Computed values

## TaNbCN in #156, neutral point defect C_i, 36-atom simulation cell, with respect to the elemental phases
MACE-MPA-0 (machine-learned potential) results
formation energy E_f: 1.96 eV